First-principles data

| crystal | space group | case | theory | remark | ΔEB(Zr 3d) relative to the perfect crystal [eV] |
|---|---|---|---|---|---|
| ZrSiO4 | I41/amd | Y on Zr's site, charge -1, atom: Zr with 8 O at 2.10 to 2.34 Å, 3.6 Å from the defect | PBEsol ΔSCF on r²SCAN geometries | such values missed their lab check, which had only other elements | -0.29 |